Task: estimate the r²SCAN result for NiScAs (F-43m).
Answer: formation energy -1.08 eV per atom